Simulation summary

crystal & symmetry & theory & result \\
\hline
Ca2Fe2TaN5 & P21/c & DFT-r2SCAN & crystallographic density Dx 5.25 g cm⁻³; energy above the convex hull of competing phases 55 meV atom⁻¹; cohesive energy per atom 5.43 eV per atom \\
AlIn3Fe2CoO10 & R3m & LDA+U & spin-spiral rotation angle per unit length (generalized Bloch theorem) 360 ° per nm \\